DFT results

compound	symmetry	method	result
CuSbO3F	P-1	r2SCAN shifted to the HSE06 gap	long-wavelength refractive index 1.98; ion-clamped dielectric constant 3.92; refractive index at 589 nm 2.06; static electronic birefringence 0.263; Δn at 589 nm 0.333; Abbe's number 13
Zr2ZnC (zirconium zinc carbide)	R-3m	r2SCAN	zirconium 4d density of states at the Fermi energy per eV per zirconium atom 0.48; zinc 3d density of states at the Fermi energy per eV per zinc atom 0.007; carbon 2p density of states at the Fermi energy per eV per carbon atom 0.080